Simulation summary

When an O atom (bonded to 2 In, 1 Ga and 1 Zn; 2.91 Å from the defect) at an O vacancy holding one H (charge -1; as H on metal; the missing O was bonded to 2 In and 2 Zn; nearest metals Zn at 2.0 Å, In at 2.3 Å, In at 2.4 Å, Ga at 2.5 Å and Zn at 2.6 Å) in amorphous multicomponent oxide with In, Ga and Zn cations in a mole ratio of 3:1:1 is calculated with LAK on r2SCAN geometries (remark: such values missed their lab check; a learned potential made the glass; it may ionize in a larger cell; metals trap two of the electrons, and in HSE06 such forms are almost never as stable as charge +1), the C_Q (e²qQ/h) of ¹⁷O is -2.53 MHz.
When an O atom (bonded to 1 In and 2 Ga at 1.81 to 2.07 Å) in amorphous-phase InGaZnO$_4$ (defect-free, melt-quenched sample 6) is calculated with r2SCAN with semicore states (remark: such values missed their lab check; a learned potential made the glass), the C_Q (e²qQ/h) of ¹⁷O is 5.50 MHz.
When an O atom (bonded to 2 In, 1 Ga and 1 Zn at 1.89 to 2.28 Å) in amorphous multicomponent oxide with In, Ga and Zn cations in a mole ratio of 5:1:6 (defect-free, melt-quenched sample 3) is calculated with r2SCAN (remark: such values missed their lab check; a learned potential made the glass), the C_Q (e²qQ/h) of ¹⁷O is 3.09 MHz and the quadrupole asymmetry parameter η is 0.48.
We ran LAK on r2SCAN geometries on an O atom (bonded to 2 In, 1 Ga and 1 Zn; 3.94 Å from the defect) at an O vacancy (charge +2; the missing O was bonded to 1 In and 2 Ga; nearest metals In at 2.0 Å, Ga at 2.6 Å, Ga at 2.7 Å, Zn at 3.1 Å and Zn at 3.3 Å) in amorphous multicomponent oxide with In, Ga and Zn cations in a mole ratio of 2:1:1 (remark: such values missed their lab check; a learned potential made the glass) and found that its C_Q (e²qQ/h) of ¹⁷O is 1.99 MHz.
When an O atom (bonded to 3 In and 1 Ga; 2.94 Å from the defect) at interstitial H (charge -1; as a hydroxyl; nearest metals Ga at 2.5 Å, In at 2.6 Å, Ga at 2.8 Å, In at 3.2 Å and In at 3.3 Å) in amorphous InGaO_x (In/Ga = 1/1) is calculated with LAK on r2SCAN geometries (remark: such values missed their lab check; a learned potential made the glass; metals trap two of the electrons, and in HSE06 such forms are almost never as stable as charge +1), the C_Q (e²qQ/h) of ¹⁷O is -2.17 MHz.
When an O atom (bonded to 1 In and 3 Zn at 1.95 to 2.15 Å) in amorphous InZnO_x (In/Zn = 1/3) (defect-free, melt-quenched sample 4) is calculated with LAK on r2SCAN geometries (remark: such values missed their lab check; a learned potential made the glass; the sign means little, as η is near 1), the C_Q (e²qQ/h) of ¹⁷O is 1.81 MHz.
We ran HSE06 on r2SCAN geometries on an O atom (bonded to 3 Ga; 2.65 Å from the defect) at an O vacancy (charge +2; the missing O was bonded to 3 Ga; nearest metals Ga at 2.1 Å, Ga at 2.6 Å, Ga at 2.7 Å, Ga at 3.1 Å and Ga at 3.4 Å) in amorphous InGaO_x (In/Ga = 1/5) (remark: such values missed their lab check; a learned potential made the glass; includes a lasting rearrangement of the glass) and found that its C_Q (e²qQ/h) of ¹⁷O is 4.89 MHz.
When an O atom (bonded to 1 In and 3 Zn; 2.99 Å from the defect) at interstitial H (charge -1; as H on metal; nearest metals Zn at 1.7 Å, Zn at 1.7 Å, Zn at 2.7 Å, In at 2.9 Å and Zn at 3.0 Å) in amorphous multicomponent oxide with In, Ga and Zn cations in a mole ratio of 1:1:2 is calculated with r2SCAN (remark: such values missed their lab check; a learned potential made the glass; usually not the lowest form at this charge), the C_Q (e²qQ/h) of ¹⁷O is 2.52 MHz and the quadrupole asymmetry parameter η is 0.82.